| Crystal | Space group | Theory | Result |
|---|---|---|---|
| Ta2Ni | Fmmm | r²SCAN | N(E_F) 0.82 per eV per atom |
| KBaAu2H6 | C2/c | r²SCAN | Ba 5d partial density of states at the Fermi level per eV per Ba atom 1.10; Au 5d partial density of states at the Fermi level per eV per Au atom 0.043; H 1s partial density of states at the Fermi level per eV per H atom 0.058 |
| Y8Sn3Te4Se | R-3m | r2SCAN+rVV10 | distance between the nearest yttrium and selenium atoms 3.00 Å; distance between the nearest yttrium and tin atoms 3.00 Å; distance between the nearest yttrium and tellurium atoms 3.13 Å |
| RbTlGeSe2S | C2/m | r2SCAN+rVV10 | electric field gradient V_zz at Rb 3.21 ×10²¹ V/m²; EFG asymmetry parameter η at the Rb site 0.01; Rb quadrupolar coupling magnitude 10.4 MHz; position of the highest-frequency peak in the rubidium NQR spectrum 5.18 MHz; electric field gradient V_zz at Tl -9.75 ×10²¹ V/m²; EFG asymmetry parameter η at the Tl site 0.19 |